the gas-phase reaction Al(dmap)(CH3)2 → Al(dmap) + C2H6, dmap: 1-dimethylamino-2-propoxide by optB88-vdW//PBE0-D3(BJ) (remark: not checked against measurements) => molar enthalpy of reaction at 298 K 153.6 kJ mol⁻¹
Mo(NtBu)2(NMe2)2 adsorbed on Si(100)-(2×1), with one Cl on each dimer atom, 0.42 intact molecules per nm² by r2SCAN+rVV10 (remark: the gap nearly closes, so it's sensitive to the cell and method) => min. nonbonded d(H···Cl), H in adsorbate, Cl in surface 2.89 Å
corundum (Al2O3), point defect Na_Al, charge state -2 by HSE06 => interatomic separation r(Na-O) for the 3 O atoms closest to Na 2.02 Å, stretching force constant between sodium and each of its 3 nearest oxygen atoms 7.6 eV/Å², 4th to 6th shortest Na–O interatomic distance 2.21 Å, k_stretch(Na–O) for the 4th–6th nearest O 2.3 eV/Å²
N2OSi2, O primary knock-on atom (PKA), sinoite phase, lattice parameters c < b < a, knock-on atom bound to 2 Si, supercell of 200 atoms at 0 K, launched with 13.1 eV in the [0.31 -1 -0.4] direction, 80° from head-on toward a bonded neighbour, N atom 4.1 Å ahead and 0.8 Å off the launch line, single run by r2SCAN molecular dynamics => shortest O-Si interatomic distance in the supercell during the trajectory 1.58 Å, d_min(Si–Si) reached in the cell 2.43 Å
the first intermediate in the aqueous cleavage of the Si-O bond of Si(OH)3-OSiH3 (a cluster model of SiO2) by water (helped by acetic acid), 3 further explicit waters, etchant at 1 mol/L, associative path; at this point: adduct by ωB97M-V/SMD//B3LYP-D4 => bond order (Wiberg) of the Si–O linkage to the departing fragment 0.61, IAO net charge q(Si) of the central atom 1.88 e, intrinsic atomic orbital (IAO) charge of the departing oxygen -1.04 e
PTa [I41md], freestanding 0.92-nm-diameter nanowire oriented along the [110] direction, 20 atoms per unit cell, composition Ta10P10 by RPBE on rescaled r2SCAN geometries (remark: not checked against measurements) => energy per atom relative to the bulk crystal at 0 K 0.902 eV per atom, energy relative to bulk, normalised to the nominal surface area (T = 0 K) 2.09 J/m^2
the gas-phase reaction Ir(hfac)(CO)2 + NH3 → Ir(NH2)(CO)2 + Hhfac, hfac: hexafluoroacetylacetonato by PBE0-D3(BJ) (remark: not checked against measurements) => reaction enthalpy change, ΔH_rxn (298 K) 128.1 kJ mol⁻¹, ΔS_rxn at 298 K and 1 bar 50 J/(mol K)
uncovered Cu(111) surface, reaction RuCp2 → Ru(C5H5)* + C5H5* (dissociative adsorption), in-plane supercell area 0.88 nm² by r2SCAN+rVV10 (remark: this method missed its lab check on barriers; a higher saddle may lie on the way; the saddle covers only a later part of the step; the saddle covers only part of the step) => Ea from the adsorbed state 1.24 eV, transition state energy with respect to the isolated reactants 0.43 eV, reverse reaction barrier measured from an intermediate 1.09 eV, max(Ej − Ei) over all states i and later states j of the reaction path 1.24 eV